Computed values

Compound  Case  Functional  Remark  Thermochemical threshold energy at 0 K [eV]
ion-pair production in the gas phase (e + IrO2H2 → Ir(O)H2⁺ + O⁻ + e)  -  CCSD(T)//ωB97X-D3(BJ)  not checked against measurements; some of this molecule's thresholds have a large triples correction  12.60
the gas-phase ion-pair formation e⁻ + AuCl(PH3) → AuCl⁻ + PH3⁺ + e⁻  -  PBE0-D3(BJ)//ωB97X-D3(BJ)  not checked against measurements  10.05
dissociative electron attachment to gas-phase SnH2(SiH3) yielding H⁻ and SnH(SiH3)  -  CCSD(T)//ωB97X-D3(BJ)  not checked against measurements  1.41
ionizing electron collision that splits a free SrS molecule to give S + Sr⁺ + 2e  -  PBE0-D3(BJ)//ωB97X-D3(BJ)  not checked against measurements  9.28
gas-phase dissociative electron attachment e⁻ + BCl2(acac) → BCl(acac)⁻ + Cl  acac: acetylacetonato  r²SCAN-D4//ωB97X-D3(BJ)  not checked against measurements  3.11
gas-phase ion-pair formation e⁻ + GeH2(NCMe) → GeH2⁻ + MeCN⁺ + e⁻  NCMe: acetonitrile  PBE0-D3(BJ)//ωB97X-D3(BJ)  not checked against measurements  11.39
dissociative ionization of gaseous LaCl3(OH2) into LaCl2(OH2) + Cl⁺ + 2 e⁻ by electron impact  -  CCSD(T)//ωB97X-D3(BJ)  not checked against measurements  18.37
ion-pair production in the gas phase (e + TaCl4(NH2) → TaCl3(NH2)⁺ + Cl⁻ + e)  -  B2GP-PLYP-D3(BJ)//ωB97X-D3(BJ)  not checked against measurements  7.12
RuF(CO)2⁻ formation from gaseous RuF(CO)3 by electron-induced dipolar dissociation with loss of CO⁺  -  CCSD(T)//ωB97X-D3(BJ)  not checked against measurements  12.26
gas-phase dissociative ionization e⁻ + Ta(NtBu)(OH)2 → Ta(NtBu)(OH) + OH⁺ + 2 e⁻  -  ωB97M-V//ωB97X-D3(BJ)  not checked against measurements; spin-contaminated  18.44
AlCl(PH3)⁺ + Cl + 2e⁻ channel in electron ionization of gaseous AlCl2(PH3)  -  PBE0-D3(BJ)//ωB97X-D3(BJ)  not checked against measurements  10.98
gas-phase ion-pair formation e⁻ + Al2Me6 → AlMe3⁺ + AlMe3⁻ + e⁻  -  r²SCAN-D4//ωB97X-D3(BJ)  not checked against measurements  9.57
dissociative electron attachment to gas-phase AlFBr yielding F⁻ and AlBr  -  PBE0-D3(BJ)//ωB97X-D3(BJ)  not checked against measurements  1.40
the gas-phase dissociative ionization e⁻ + CoFCl2 → CoCl2⁺ + F + 2 e⁻  -  CCSD(T)//ωB97X-D3(BJ)  not checked against measurements  13.50
gas-phase ion-pair formation e⁻ + HfCp(OH) → HfCp⁺ + OH⁻ + e⁻  -  ωB97M-V//ωB97X-D3(BJ)  not checked against measurements; spin-contaminated; a ground state's spin is unsure  10.02
gas-phase ion-pair process e⁻ + ScH2(NH2) → ScH2⁺ + NH2⁻ + e⁻  -  r²SCAN-D4//ωB97X-D3(BJ)  not checked against measurements; a ground state's spin is unsure  10.44
the gas-phase dissociative electron attachment e⁻ + SiH2I → SiH2⁻ + I  -  r²SCAN-D4//ωB97X-D3(BJ)  not checked against measurements  1.27
gas-phase dissociative ionization e⁻ + Rh(hfac)(cod) → Rh(hfac) + cod⁺ + 2 e⁻  cod: 1,5-cyclooctadiene, hfac: hexafluoroacetylacetonato  ωB97M-V//ωB97X-D3(BJ)  not checked against measurements; a ground state's spin is unsure  12.13
dissociative ionization of gaseous LaOCl into LaO + Cl⁺ + 2 e⁻ by electron impact  -  PBE0-D3(BJ)//ωB97X-D3(BJ)  not checked against measurements  17.85
gas-phase dissociative ionization e⁻ + Nb(OMe)3 → Nb(OMe)2 + OCH3⁺ (rearranged) + 2 e⁻  -  B2GP-PLYP-D3(BJ)//ωB97X-D3(BJ)  not checked against measurements  11.38
the gas-phase ion-pair formation e⁻ + HfCp(NH2)2 → HfCp(NH2)⁺ + NH2⁻ + e⁻  -  B2GP-PLYP-D3(BJ)//ωB97X-D3(BJ)  not checked against measurements  9.71
dissociative ionization of gaseous C2F5CH2OH into CF3CFCH2OH + F⁺ + 2 e⁻ by electron impact  parent molecule: 2,2,3,3,3-pentafluoro-1-propanol  ωB97M-V//ωB97X-D3(BJ)  -  22.50
gas-phase dissociative ionization e⁻ + Nb(NtBu)H2 → NbH2 + NtBu⁺ (rearranged) + 2 e⁻  -  CCSD(T)//ωB97X-D3(BJ)  not checked against measurements; some of this molecule's thresholds have a large triples correction  12.14
gas-phase electron-impact dissociative ionization ZnCl(NH2) + e⁻ → NH2⁺ + ZnCl + 2e⁻  -  PBE0-D3(BJ)//ωB97X-D3(BJ)  not checked against measurements  14.46
gas-phase dissociative ionization e⁻ + AlMeBr → AlBr + CH3⁺ + 2 e⁻  -  CCSD(T)//ωB97X-D3(BJ)  not checked against measurements  11.24
Br-loss channel forming GeFBr2⁻ in DEA to gaseous GeFBr3  -  CCSD(T)//ωB97X-D3(BJ)  not checked against measurements  -0.64
gas-phase dissociative ionization e⁻ + InCpMe2 → InMe2⁺ + Cp + 2 e⁻  -  ωB97M-V//ωB97X-D3(BJ)  not checked against measurements  8.40
the gas-phase dissociative ionization e⁻ + EtCOMe → CH3C(O)CH2⁺ (rearranged) + CH3 + 2 e⁻  parent molecule: 2-butanone  B2GP-PLYP-D3(BJ)//ωB97X-D3(BJ)  this method's mean absolute error is over its lab check's limit  10.18
the gas-phase dissociative ionization e⁻ + SiH2(iBu) → SiH(iBu) + H⁺ + 2 e⁻  -  PBE0-D3(BJ)//ωB97X-D3(BJ)  not checked against measurements  16.58
gas-phase dissociative electron attachment e⁻ + MgMeCl → MgCl + CH3⁻  -  ωB97M-V//ωB97X-D3(BJ)  not checked against measurements  2.77
S-loss channel forming MoCl3⁻ in DEA to gaseous MoSCl3  -  CCSD(T)//ωB97X-D3(BJ)  not checked against measurements; a large triples correction  1.62
the gas-phase dissociative electron attachment e⁻ + GeMeF3 → GeF3⁻ + CH3  -  PBE0-D3(BJ)//ωB97X-D3(BJ)  not checked against measurements  -0.08